Simulation summary

| Formula | Symmetry | System | Method | Remark | Result |
|---|---|---|---|---|---|
| Pb<sub>4</sub>BiMn<sub>5</sub>Te<sub>10</sub> | #12 | interstitial hydrogen atom (H<sub>i</sub>) | r2SCAN+rVV10 | - | binding energy of one added H atom -0.45 eV; volume that one added H atom takes up 11.6 Å³; change of the cell's net moment with one H atom added 0.47 μB |
| WFeSi | #40 | interstitial hydrogen atom (H<sub>i</sub>) | r2SCAN | - | binding energy of one added H atom -0.84 eV; volume that one added H atom takes up 2.3 Å³; change of the cell's net moment with one H atom added 0.56 μB |
| Mo<sub>20</sub>FeSi<sub>42</sub> | #71 | interstitial hydrogen atom (H<sub>i</sub>) | r2SCAN | - | binding energy of one added H atom -1.32 eV; volume that one added H atom takes up 3.4 Å³; change of the cell's net moment with one H atom added 0.07 μB |
| TiNb<sub>2</sub>Si<sub>6</sub> | #21 | interstitial hydrogen atom (H<sub>i</sub>) | r2SCAN | - | binding energy of one added H atom -0.56 eV; volume that one added H atom takes up 2.4 Å³; change of the cell's net moment with one H atom added 0.00 μB |
| TaWTcC<sub>2</sub>N | #25 | interstitial hydrogen atom (H<sub>i</sub>) | r2SCAN | - | binding energy of one added H atom -0.96 eV; volume that one added H atom takes up 2.5 Å³; change of the cell's net moment with one H atom added 0.00 μB |
| Hf5Zr4Pt18 | F-43m | interstitial H | r2SCAN | in a cell of 27 atoms | binding energy of one added H atom 0.75 eV; volume that one added H atom takes up 2.6 Å³ |
| BaPd | Cmcm | interstitial H | r2SCAN | in a cell of 8 atoms | binding energy of one added H atom 0.37 eV; volume that one added H atom takes up 8.6 Å³ |
| Sr4Zr2GeSiO12 | R-3 | interstitial H | r2SCAN | - | binding energy of one added H atom -3.24 eV; volume that one added H atom takes up 4.0 Å³; change of the cell's net moment with one H atom added 1 μB |
| HfTi4N5 | P63/mmc | interstitial H | r2SCAN | - | binding energy of one added H atom -0.58 eV; volume that one added H atom takes up 2.8 Å³; change of the cell's net moment with one H atom added 0.00 μB |
| K<sub>6</sub>Ba<sub>2</sub>Pt<sub>15</sub> | #166 | interstitial hydrogen atom (H<sub>i</sub>) | r2SCAN | in a cell of 23 atoms | binding energy of one added H atom 0.58 eV; volume that one added H atom takes up 2.7 Å³ |
| Ti<sub>3</sub>N<sub>4</sub> | #12 | interstitial hydrogen atom (H<sub>i</sub>) | r2SCAN | may include the filling of a band | binding energy of one added H atom 0.31 eV |
| Y4MgAs4Te | I4/mmm | interstitial H | r2SCAN | in a cell of 20 atoms | binding energy of one added H atom -0.90 eV; volume that one added H atom takes up 2.7 Å³ |
| NbMo<sub>3</sub>B<sub>5</sub> | #63 | interstitial hydrogen atom (H<sub>i</sub>) | r2SCAN | - | binding energy of one added H atom -1.28 eV; volume that one added H atom takes up 2.8 Å³; change of the cell's net moment with one H atom added 0.00 μB |
| Ni<sub>9</sub>Pt<sub>2</sub>Sb | #164 | interstitial hydrogen atom (H<sub>i</sub>) | r2SCAN | in a cell of 12 atoms | binding energy of one added H atom -0.04 eV; volume that one added H atom takes up 1.4 Å³ |
| LaPd | #63 | interstitial hydrogen atom (H<sub>i</sub>) | r2SCAN | - | binding energy of one added H atom 0.57 eV; volume that one added H atom takes up 0.9 Å³; change of the cell's net moment with one H atom added 0.00 μB |
| PdInSb | #64 | interstitial hydrogen atom (H<sub>i</sub>) | r2SCAN | - | binding energy of one added H atom -0.71 eV; volume that one added H atom takes up 6.7 Å³; change of the cell's net moment with one H atom added 0.00 μB |
| Sc<sub>5</sub>RhPd<sub>3</sub>Cu | #129 | interstitial hydrogen atom (H<sub>i</sub>) | r2SCAN | - | binding energy of one added H atom 1.08 eV; volume that one added H atom takes up 1.4 Å³; change of the cell's net moment with one H atom added 0.75 μB |
| MoGeSi | #62 | interstitial hydrogen atom (H<sub>i</sub>) | r2SCAN | - | binding energy of one added H atom -1.11 eV; volume that one added H atom takes up 3.0 Å³; change of the cell's net moment with one H atom added 0.00 μB |
| MoB | #62 | interstitial hydrogen atom (H<sub>i</sub>) | r2SCAN | in a cell of 16 atoms | binding energy of one added H atom -1.25 eV; volume that one added H atom takes up 2.5 Å³ |
| NaBiTe<sub>2</sub> | #166 | interstitial hydrogen atom (H<sub>i</sub>) | r2SCAN+rVV10 | - | binding energy of one added H atom -1.56 eV; volume that one added H atom takes up 12.7 Å³; change of the cell's net moment with one H atom added 0.93 μB |
| KCo<sub>7</sub>AlAs<sub>24</sub> | #146 | interstitial hydrogen atom (H<sub>i</sub>) | r2SCAN | - | binding energy of one added H atom -0.99 eV; volume that one added H atom takes up 5.0 Å³; change of the cell's net moment with one H atom added 1.04 μB |
| Ta4BeB7 | P63/mmc | interstitial H | r2SCAN | - | binding energy of one added H atom -2.11 eV; volume that one added H atom takes up 2.6 Å³; change of the cell's net moment with one H atom added 0.00 μB |
| AlSi<sub>2</sub>P | #160 | interstitial hydrogen atom (H<sub>i</sub>) | r2SCAN+rVV10 | may include the filling of a band | binding energy of one added H atom -1.24 eV |
| Nb5MoSb4Te10 | Fmm2 | interstitial H | r2SCAN+rVV10 | - | binding energy of one added H atom -0.81 eV; volume that one added H atom takes up 2.9 Å³; change of the cell's net moment with one H atom added -0.99 μB |
| Ni<sub>4</sub>Ga<sub>3</sub>Ge<sub>4</sub> | #148 | interstitial hydrogen atom (H<sub>i</sub>) | r2SCAN | in a cell of 22 atoms | binding energy of one added H atom -0.96 eV; volume that one added H atom takes up 3.9 Å³ |
| Co<sub>12</sub>Zn<sub>4</sub>N<sub>3</sub> | #229 | interstitial hydrogen atom (H<sub>i</sub>) | r2SCAN | - | binding energy of one added H atom -0.17 eV; volume that one added H atom takes up 1.5 Å³; change of the cell's net moment with one H atom added -3.4 μB; net moment lost on adding one H atom 3.40 μB |
| Fe<sub>2</sub>MnSn | #63 | interstitial hydrogen atom (H<sub>i</sub>) | r2SCAN | in a cell of 16 atoms | binding energy of one added H atom 0.11 eV; volume that one added H atom takes up 0.2 Å³ |
| TaN | #174 | interstitial hydrogen atom (H<sub>i</sub>) | r2SCAN | - | binding energy of one added H atom -1.20 eV; volume that one added H atom takes up 2.1 Å³; change of the cell's net moment with one H atom added 0.00 μB |
| LiCdBi | #216 | interstitial hydrogen atom (H<sub>i</sub>) | r2SCAN+rVV10 | in a cell of 9 atoms | binding energy of one added H atom -1.17 eV; volume that one added H atom takes up 3.9 Å³ |
| Mg5InSb4 | P2/m | interstitial H | r2SCAN | in a cell of 20 atoms | binding energy of one added H atom -0.72 eV; volume that one added H atom takes up 14.5 Å³ |
| VOsIrZn | #129 | interstitial hydrogen atom (H<sub>i</sub>) | r2SCAN | - | binding energy of one added H atom -1.11 eV; volume that one added H atom takes up 3.9 Å³; change of the cell's net moment with one H atom added 0.00 μB |
| TaMo<sub>3</sub>Si<sub>8</sub> | #123 | interstitial hydrogen atom (H<sub>i</sub>) | r2SCAN | - | binding energy of one added H atom -0.82 eV; volume that one added H atom takes up 2.5 Å³; change of the cell's net moment with one H atom added 0.00 μB |